Calculations on BiVO₄ (bismuth vanadate) (P2/m) with DFT (PBEsol) yield a lattice parameter along the a axis of 4.943 Å, a b-axis length of 3.108 Å, a cell length c of 4.956 Å, a mass density of 7.064 g/cm^3, a mean nearest-neighbour distance of 1.947 Å and a conventional unit-cell parameter β of 90.53 °. Measurements on BiVO4 (pucherite, Pbcn) find a density of 6.69 g/cm³. With hybrid DFT (HSE06), we obtain for ordered GeS₀.₅Te₀.₅ (Pm) ((100)-plane biaxial strain: +1.6%) a theoretical electronic band gap of 0.55 eV.